{"compound": "Ga2Sr3P4", "space_group": "Pnnm, orthorhombic", "method": "r²SCAN", "energy of formation [eV per atom]": -1.03}